Computed values

When Hf-site Nb paired with O-site F in monoclinic HfO<sub>2</sub> [#14] (charge -1, spin 1/2, on the O site with 3 Hf at a mean 2.08 Å, about C1 symmetry, nucleus: Nb with 6 O at 2.10 to 2.28 Å and 1 F at 2.24 Å, part of the defect and with the most spin) is calculated with HSE06 hybrid DFT (remark: this charge is never the stable one), the ∫(ρ↑ − ρ↓) dV over the atom's Voronoi cell is 0.970 electrons, the site-projected net spin of s character (PAW sphere) is 0.004 electrons, the integrated p spin density inside the atomic PAW sphere is 0.008 electrons and the N<sub>d</sub>↑ − N<sub>d</sub>↓ in the atom's PAW sphere is 0.930 electrons.
When C-site S paired with C-site B in 4H-SiC [#186] (4H polytype, charge 0, spin 1/2, on the hexagonal site of C and the quasi-cubic site of C, about C1 symmetry, nucleus: Si with 4 C at 1.88 to 1.90 Å, 2.73 Å from the atom with the most spin) is calculated with PBEsol on HSE06 geometries (remark: probably depends on the cell's size), the ∫(ρ↑ − ρ↓) dV over the atom's Voronoi cell is 0.049 electrons.
We ran DD-PBE0 on HSE06 geometries on W on a lattice site in Ge (at the measured lattice, charge -1, spin 1/2, about D2d symmetry, nucleus: Ge with 1 W at 2.45 Å and 3 Ge at 2.45 to 2.46 Å, 2.45 Å from the atom with the most spin, mean of 4 alike) and found that its ∫(ρ↑ − ρ↓) dV over the atom's Voronoi cell is 0.013 electrons.
When Hf-site Ta paired with Hf-site Mg in ordered Hf<sub>0.5</sub>Zr<sub>0.5</sub>O<sub>2</sub> [#7] (polar orthorhombic phase, Hf and Zr in alternate (001) planes, charge -2, spin 1/2, about C1 symmetry, nucleus: Hf with 7 O at 2.04 to 2.27 Å, 3.8 Å from the atom with the most spin) is calculated with HSE06 hybrid DFT, the ∫(ρ↑ − ρ↓) dV over the atom's Voronoi cell is 0.005 electrons and the N<sub>d</sub>↑ − N<sub>d</sub>↓ in the atom's PAW sphere is 0.004 electrons.